Crystal & Symmetry & Method & Result \\
\hline
ZrCrCo4 & F-43m & DFT (r2SCAN) & main component Vzz of the EFG tensor at Zr 0.00 ×10²¹ V/m²; main component Vzz of the EFG tensor at Cr 0.00 ×10²¹ V/m²; main component Vzz of the EFG tensor at Co -1.64 ×10²¹ V/m²; asymmetry parameter η of the Co EFG tensor 0.00; magnitude of e²qQ/h at the Co site 16.7 MHz; frequency of the uppermost Co NQR line 3.57 MHz \\
RbInMo2O8 & Pnma & DFT (r2SCAN) & main component Vzz of the EFG tensor at Rb -2.12 ×10²¹ V/m²; asymmetry parameter η of the Rb EFG tensor 0.12; magnitude of e²qQ/h at the Rb site 6.83 MHz; frequency of the uppermost Rb NQR line 3.42 MHz; main component Vzz of the EFG tensor at In -1.30 ×10²¹ V/m²; asymmetry parameter η of the In EFG tensor 0.90 \\